DFT results

Task: estimate the r²SCAN on r²SCAN+rVV10 geometries result for a surface Cu atom (bonded to 9 Cu, and to In of the adsorbate; 0.1 Å below the adsorbate-free surface's top heavy atom; one of 3 alike) beside intact adsorbed InCl3 on clean Cu(111) (areal coverage of 1.14 per square nanometer) (remark: at best metastable, as a reacted form is lower).
Answer: Bader charge of Cu (ground state) -0.06 e and Bader charge of Cu (with the core hole, counting its charge) 0.44 e